{"formula": "Ba2AuP", "case": "(110) surface slab, thickness ≈ 8 Å, indices referred to the ordered cell", "xc": "PBEsol", "electron affinity (EA) [eV]": 2.69}
{"formula": "HgZn4S4Se", "sg": "No. 44", "case": "(100) face, film thickness 7.8 Å", "xc": "PBEsol", "electron affinity (EA) [eV]": 4.16}
{"formula": "Ca3SeC3", "sg": "No. 187", "case": "(11-20) face, film thickness 8.1 Å", "xc": "r2SCAN", "electron affinity (EA) [eV]": 2.04}
{"formula": "InBiTe2", "sg": "No. 166", "case": "(11-20) face, film thickness 9.0 Å", "xc": "r2SCAN", "electron affinity (EA) [eV]": 3.88}
{"formula": "α-PbCl2-type MnF2", "case": "(010) face, film thickness 10.5 Å", "xc": "HSEsol", "remark": "not the ground state", "electron affinity (EA) [eV]": 3.39}
{"formula": "NaTbS2", "sg": "No. 166", "case": "(11-20) face, film thickness 4.0 Å", "xc": "r2SCAN", "electron affinity (EA) [eV]": 3.37}
{"formula": "Na4TlI5", "sg": "No. 71", "case": "(010) face, film thickness 13.2 Å", "xc": "HSE06", "electron affinity (EA) [eV]": 1.89}
{"formula": "Sn3SeTe2", "sg": "No. 164", "case": "(11-20) face, film thickness 4.4 Å", "xc": "revTPSS", "electron affinity (EA) [eV]": 3.64}
{"formula": "CoPSe", "sg": "No. 14", "case": "(100) face, film thickness 11.1 Å", "xc": "r2SCAN", "electron affinity (EA) [eV]": 4.63}
{"formula": "ilmenite-type ZnGeO3", "sg": "No. 148", "case": "(10-11) face, film thickness 16.5 Å", "xc": "PBEsol", "electron affinity (EA) [eV]": 5.37}
{"formula": "BiTeCl", "sg": "No. 186", "case": "two-dimensional structure, 3 monolayers", "xc": "PBEsol", "remark": "doubtful", "electron affinity (EA) [eV]": 4.15}
{"formula": "Zr3VS8", "sg": "R-3m", "case": "sheet, 1 layer", "xc": "HSE06+D3(BJ)", "remark": "doubtful", "electron affinity (EA) [eV]": 5.72}
{"formula": "HgGe2S2", "sg": "No. 166", "case": "(11-20) face, film thickness 5.4 Å", "xc": "SCAN+rVV10", "electron affinity (EA) [eV]": 4.29}
{"formula": "SrZn2F6", "sg": "No. 162", "case": "(11-20) face, film thickness 8.0 Å", "xc": "r2SCAN", "electron affinity (EA) [eV]": 2.96}
{"formula": "MgBeZn2Te4", "sg": "No. 156", "case": "(11-20) face, film thickness 10.6 Å", "xc": "HSE06", "electron affinity (EA) [eV]": 2.88}
{"formula": "Sn2TeS6", "sg": "P-31m", "case": "sheet, 2 layers", "xc": "r2SCAN+D3(BJ)", "electron affinity (EA) [eV]": 4.98}